## BaCdPF (space group P4/nmm), (001) plane strained biaxially by +1.5%
LDA results
volume: 21 Å³/atom

## Pb2GeSn (space group P-4m2)
MACE-MPA-0 (machine-learned potential) results
volume: 36 Å³/atom

## Pb2ZnSeTe2 (space group P3m1), at 3 GPa
LDA results
volume: 26 Å³/atom

## GeSi2O6 (space group C222), -0.8% uniaxial strain along [001]
rigid-ion Morse (force field) results
volume: 15 Å³/atom

## Cu6TaNbTe8 (space group P-42m), (110) plane strained biaxially by +0.8%
PET-MAD-S 1.6 (machine-learned potential) results
volume: 27 Å³/atom

## GeBi2I2 (space group R-3m), (0001) plane strained biaxially by -2.4%
PBE+D3(BJ) results
volume: 33 Å³/atom

## ordered CdS0.5Se0.5 (space group R-3m)
PET-MAD-S 1.6 (machine-learned potential) results
volume: 22 Å³/atom

## CaHf2O5 (space group Cmcm), (001) plane strained biaxially by -1.5%
MACE-MPA-0 (machine-learned potential) results
volume: 15 Å³/atom